First-principles data

Q: What does HSE06 give for N on O's site near the interface of SiO2 on Si(001) (5.5 Å into the amorphous SiO2 from interface 2, at a site bonded to 2 Si) (remark: one site in one model; this method missed its lab check)?
A: The thermodynamic transition level ε(0/-1) relative to the Si valence band maximum is 0.07 eV, the energy from the 0/-1 defect level up to the conduction band minimum of silicon is 1.06 eV, the thermodynamic transition level ε(0/-1) relative to the valence band maximum of amorphous SiO₂ is 3.83 eV and the conduction band minimum of amorphous SiO₂ minus the (0/-1) charge transition level is 3.64 eV.